{"compound": "the reaction CHNH* → HCN* + H* on Mo/N-terminated β-Mo2N(001)", "method": "rev-vdW-DF2", "N-H bond length in the transition state (breaking bond) [Å]": 1.56, "absolute value of the transition-state imaginary frequency, frozen slab [cm^-1]": 1079, "net adsorbate charge at the transition state from Bader analysis [e]": -1.15, "ΔZPE‡ (forward) [eV]": -0.18}